Relaxed structures from a DFT study of these cases:
- interstitial N in Cu2Al3 (P-3m1)
- interstitial N next to a vacancy of Al in Cu2Al3 (P-3m1)
- off-center N on Cu's site in Cu2Al3 (P-3m1)
- N at a vacancy of Cu near Cu on Al's site in Cu2Al3 (P-3m1)

They can include metastable forms and reference structures, such as a clean host or a free molecule. Learned potentials proposed many of the starting structures, and made any amorphous part.

A periodic cell (Al107Cu72N), relaxed in r2SCAN:
180
Lattice="0 0 14.9769 0 14.2101 4.9923 -12.3063 7.105 -4.9923" pbc="T T T"
Al -10.223 5.912 -3.231
Cu -12.063 9.497 -3.213
Al -10.314 8.311 -1.779
Cu -4.164 2.437 -0.876
Cu -10.248 5.928 -0.786
Cu -6.165 5.941 -0.801
Cu -8.205 9.472 -0.798
Cu -10.276 12.998 -0.815
Cu -12.3 16.56 -0.797
Al -6.163 3.566 -0.051
Al -8.208 7.112 -0.011
Al -4.085 7.073 -0.002
Al -10.25 10.65 -0.007
Al -12.303 14.194 -0.019
Al -8.216 14.194 -0.009
Al -0.191 0.163 0.335
Al -2.059 2.928 0.506
Cu -4.031 4.68 0.743
Cu -8.208 4.743 0.803
Cu -10.249 8.291 0.794
Cu -6.141 8.277 0.785
Cu -8.187 11.834 0.8
Cu -10.25 15.38 0.788
Cu -12.25 18.932 0.775
Al -6.139 5.898 1.735
Al -2.048 5.898 1.737
Al -4.098 9.474 1.745
Al -10.254 13.006 1.736
Al -12.299 16.556 1.741
Al -10.256 5.922 1.765
Al -8.195 9.468 1.751
Al -6.13 13.035 1.775
Al -8.202 16.563 1.753
Al -1.707 1.073 3.009
Al -0.017 4.598 3.176
Al -10.248 8.296 3.248
Al -6.151 8.28 3.23
Al -2.047 8.258 3.23
Al -8.175 11.85 3.248
Al -4.088 11.826 3.247
Al -10.251 15.374 3.238
Al -6.147 15.411 3.228
Al -8.209 18.944 3.249
Al -8.205 4.738 3.252
Al -4.089 4.783 3.269
Al -12.235 18.9 3.271
Cu -10.259 5.925 4.222
Cu -6.156 5.928 4.19
Cu -2.029 5.907 4.19
Cu -4.099 9.435 4.182
Cu -8.176 9.487 4.204
Cu -10.243 13.015 4.192
Cu -2.058 13.034 4.247
Cu -6.086 13.068 4.232
Cu -12.298 16.551 4.197
Cu -8.219 16.573 4.2
Cu -0.007 2.349 4.267
Al -2.086 3.537 4.951
Al -8.201 7.121 4.992
Al -4.099 7.095 5.003
Al -10.248 10.65 4.99
Al -2.05 10.648 4.955
Al -6.107 10.7 4.99
Al -12.299 14.197 4.986
Al -8.181 14.204 4.983
Al -10.257 17.758 5.013
Al -12.289 21.292 5.052
Al -3.666 14.558 5.406
Cu -6.116 15.38 5.746
Cu -4.131 4.736 5.81
Cu -0.013 4.722 5.751
Cu -10.264 8.289 5.791
Cu -6.141 8.324 5.774
Cu -2.049 8.287 5.778
Cu -12.3 11.832 5.767
Cu -8.195 11.835 5.781
Cu -4.07 12.007 5.763
Cu -10.251 15.382 5.782
N -2.832 15.79 6.633
Al -0.014 2.362 6.748
Al -6.172 5.948 6.746
Al -2.058 5.906 6.733
Al -8.21 9.472 6.747
Al -4.08 9.535 6.721
Al -10.256 13.013 6.741
Al -6.149 13.048 6.741
Al -8.198 16.581 6.736
Al -10.286 5.94 6.779
Al -1.942 12.782 6.78
Al -4.399 16.741 6.914
Al -4.117 4.746 8.235
Al -0.001 4.735 8.219
Al -10.275 8.312 8.243
Al -6.139 8.308 8.226
Al -2.053 8.282 8.225
Al -12.291 11.825 8.226
Al -8.199 11.835 8.231
Al -4.11 11.872 8.233
Al -10.261 15.381 8.23
Al -6.207 15.367 8.272
Cu 0 2.369 9.194
Cu -6.157 5.932 9.192
Cu -2.052 5.915 9.194
Cu -8.202 9.476 9.196
Cu -4.092 9.49 9.172
Cu -10.235 13.014 9.187
Cu -6.163 13.017 9.196
Cu -2.031 13.04 9.189
Cu -8.231 16.577 9.19
Cu -4.225 16.642 9.349
Al -4.109 14.232 9.942
Al -2.054 3.543 9.984
Al -8.199 7.09 9.961
Al -4.098 7.117 9.975
Al -6.152 10.654 9.993
Al -2.04 10.662 9.965
Al -8.215 14.208 10.007
Al -10.278 17.758 9.992
Al -10.294 10.629 10.063
Al -6.224 17.796 10.05
Cu -10.204 8.225 10.728
Cu -2.065 15.394 10.686
Cu -4.106 4.754 10.75
Cu -6.149 8.284 10.771
Cu -2.041 8.281 10.776
Cu -8.219 11.833 10.771
Cu -4.101 11.85 10.774
Cu -0.001 11.829 10.809
Cu -10.285 15.376 10.769
Cu -6.176 15.406 10.808
Cu -8.252 18.973 10.806
Al -4.111 2.38 11.71
Al -6.15 5.922 11.733
Al -2.044 5.895 11.748
Al -8.212 9.457 11.732
Al -4.094 9.473 11.726
Al -0.001 9.464 11.742
Al -10.317 12.988 11.718
Al -6.155 13.03 11.735
Al -2.056 13.031 11.729
Al -8.241 16.58 11.743
Al -0.019 2.365 11.758
Al -4.097 16.568 11.772
Al -4.115 4.749 13.204
Al -6.152 8.296 13.221
Al -2.053 8.26 13.23
Al -8.214 11.838 13.221
Al -4.104 11.838 13.225
Al -0.005 11.831 13.246
Al -10.264 15.368 13.219
Al -6.175 15.394 13.233
Al -2.048 15.386 13.216
Al -8.232 18.959 13.248
Al -2.059 1.198 13.312
Cu -0.006 2.382 14.213
Cu -2.054 5.856 14.202
Cu -0.007 9.442 14.192
Cu -4.098 9.46 14.179
Cu -6.153 13.021 14.195
Cu -2.055 13.022 14.189
Cu -8.222 16.573 14.189
Cu -4.106 16.576 14.186
Cu -10.325 20.168 14.235
Al -0.018 7.05 14.969
Al -6.146 10.648 14.974
Al -2.05 10.655 14.979
Al -4.099 14.212 14.978
Al -0.012 14.215 14.989
Al -10.25 17.761 14.968
Al -6.157 17.761 14.971
Cu -0.13 4.658 15.7
Cu -2.048 8.29 15.762
Cu -4.098 11.84 15.766
Cu -0.015 11.852 15.788
Cu -6.168 15.385 15.751
Cu -2.057 15.394 15.8
Cu -8.195 18.932 15.78
Al -0.009 9.479 16.731
Al -2.063 13.044 16.756
Al -0.018 11.845 18.236

A periodic cell (Al107Cu72N), relaxed in r2SCAN:
180
Lattice="0 0 14.9769 0 14.2101 4.9923 -12.3063 7.105 -4.9923" pbc="T T T"
Cu -12.243 9.51 -3.261
Al -10.263 5.945 -3.247
Al -10.344 8.352 -1.816
Al -12.297 11.733 -1.816
Cu -4.119 2.414 -0.787
Cu -6.183 5.94 -0.813
Cu -10.275 5.95 -0.807
Cu -12.295 9.48 -0.75
Cu -8.216 9.474 -0.811
Cu -10.261 13.015 -0.811
Cu -12.305 16.543 -0.813
Al -6.155 3.564 -0.008
Al -4.093 7.046 0
Al -8.218 7.113 -0.032
Al -6.151 10.643 0
Al -10.242 10.665 -0.007
Al -8.215 14.219 0
Al -10.301 17.8 0
Al -0.119 0.16 0.154
Al -1.972 3.37 0.154
Cu -4.022 4.619 0.799
Cu -8.202 4.743 0.792
Cu -10.26 8.293 0.761
Cu -6.135 8.256 0.784
Cu -8.183 11.854 0.804
Cu -10.275 15.427 0.784
Al -10.256 5.926 1.74
Al -6.108 5.864 1.733
Al -2.034 5.902 1.746
Al -8.193 9.466 1.736
Al -10.256 13.039 1.736
Al -4.105 9.47 1.752
Al -6.126 13.041 1.786
Al -8.209 16.577 1.752
Al -1.912 1.265 3.205
Al -8.2 4.746 3.237
Al -4.075 4.678 3.242
Al -10.252 8.296 3.224
Al -6.148 8.267 3.231
Al -2.053 8.266 3.239
Al -12.299 11.841 3.224
Al -4.075 11.829 3.243
Al -8.18 11.856 3.248
Al -10.272 15.41 3.231
Al -6.15 15.424 3.243
Al -8.226 18.957 3.239
Cu -10.255 5.934 4.198
Cu -6.14 5.911 4.184
Cu -2.036 5.889 4.185
Cu -12.303 9.475 4.192
Cu -8.193 9.478 4.184
Cu -4.103 9.459 4.2
Cu -10.245 13.034 4.184
Cu -2.019 12.989 4.205
Cu -8.217 16.585 4.2
Cu -4.125 2.382 4.284
Cu -6.071 13.074 4.251
Al -2.059 3.539 4.992
Al -8.194 7.108 4.98
Al -4.091 7.089 4.981
Al 0 7.089 4.96
Al -2.042 10.65 4.985
Al -10.252 10.659 4.982
Al -6.145 10.671 4.985
Al -12.299 14.217 4.98
Al -8.188 14.21 4.985
Al -10.263 17.78 4.981
Al -3.859 14.35 5.167
Cu -8.22 4.747 5.791
Cu -4.107 4.725 5.789
Cu 0.001 4.731 5.753
Cu -10.253 8.288 5.767
Cu -6.144 8.293 5.775
Cu -2.044 8.288 5.784
Cu -8.203 11.842 5.782
Cu -4.095 11.866 5.758
Cu -0.062 11.97 5.792
Cu -10.248 15.4 5.775
Cu -6.128 15.388 5.758
Al -0.013 2.361 6.739
Al -10.275 5.931 6.75
Al -6.158 5.922 6.736
Al -2.047 5.918 6.733
Al -8.203 9.47 6.732
Al -4.095 9.475 6.734
Al -0.027 9.541 6.725
Al -10.257 13.028 6.732
N -2.904 14.902 6.742
Al -8.2 16.584 6.734
Al -6.161 13.021 6.752
Al -2.15 13.134 6.8
Al -4.058 16.439 6.8
Al -4.105 4.74 8.236
Al -8.231 4.752 8.241
Al -10.257 8.306 8.221
Al -6.15 8.289 8.224
Al -2.041 8.288 8.23
Al -12.293 11.832 8.221
Al -8.213 11.837 8.233
Al -4.097 11.831 8.247
Al -0.038 11.895 8.234
Al -10.254 15.397 8.224
Al -6.16 15.404 8.247
Al -12.305 18.943 8.236
Cu -6.157 5.923 9.184
Cu -2.04 5.915 9.19
Cu -10.309 5.959 9.209
Cu -12.266 9.496 9.188
Cu -8.2 9.478 9.183
Cu -4.098 9.463 9.182
Cu -0.002 9.49 9.176
Cu -10.249 13.027 9.183
Cu -6.159 13.023 9.192
Cu -8.211 16.587 9.182
Cu -2.051 13 9.276
Al -0.009 0.005 9.996
Al -2.051 3.543 9.996
Al -8.206 7.1 9.962
Al -4.098 7.098 9.974
Al -2.056 10.636 10.008
Al -6.148 10.654 9.984
Al -8.204 14.216 9.984
Al -4.114 14.203 9.987
Al -0.015 14.21 9.985
Al -10.259 17.77 9.974
Al -6.174 17.769 10.008
Al -10.27 10.649 10.069
Cu -10.226 8.269 10.723
Cu -4.109 4.735 10.77
Cu 0 4.739 10.759
Cu -6.148 8.28 10.766
Cu -2.049 8.271 10.783
Cu -8.196 11.846 10.776
Cu -4.103 11.834 10.804
Cu -0.013 11.844 10.781
Cu -10.26 15.403 10.766
Cu -6.161 15.398 10.804
Cu -2.078 15.379 10.77
Al -0.006 2.365 11.74
Al -6.162 5.914 11.728
Al -2.052 5.899 11.742
Al -8.205 9.463 11.723
Al -4.102 9.459 11.739
Al -0.001 9.468 11.728
Al -10.264 13.03 11.723
Al -6.146 13.03 11.745
Al -8.216 16.586 11.739
Al -4.098 2.373 11.752
Al -2.058 13.024 11.771
Al -4.107 16.573 11.771
Al -4.118 4.744 13.229
Al -6.163 8.292 13.216
Al -2.051 8.258 13.233
Al -8.204 11.842 13.226
Al -4.109 11.823 13.244
Al -10.258 15.384 13.216
Al -6.173 15.397 13.244
Al -2.057 15.391 13.25
Al -2.041 1.19 13.346
Cu -2.045 5.855 14.201
Cu -4.105 9.439 14.191
Cu 0 9.469 14.177
Cu -6.153 13.026 14.208
Cu -2.052 13.013 14.207
Cu -8.235 16.593 14.191
Cu -4.114 16.584 14.207
Al -0.005 7.106 14.954
Al -2.056 10.644 14.985
Al -4.096 14.213 15
Al -6.168 17.765 14.985
Cu -0.003 4.772 15.715
Cu -2.064 8.275 15.769
Cu -4.103 11.837 15.773
Cu -0.005 11.836 15.763
Cu -6.158 15.396 15.773
Cu -2.054 15.393 15.825
Cu -8.223 18.942 15.769
Al -0.011 9.469 16.72
Al -2.045 13.027 16.744
Al -0.001 11.824 18.222
